Computed values

Calculations on monoclinic (P21/c) HfO2 with In on 6.25% of the cation sites and compensating vacancies on 1.56% of the O sites (clamped to the polar phase's (111) plane at +2% biaxial strain, in its own lowest orientation, one quasi-random Hf30In2O63 cell) with r2SCAN+rVV10 yield an ECN(In) of 6.0, a mean In bond length of 2.167 Å, an ECN(Hf) of 6.6, a mean Hf bond length of 2.121 Å, an ECN(O) of 3.4 and a mean O bond length of 2.121 Å.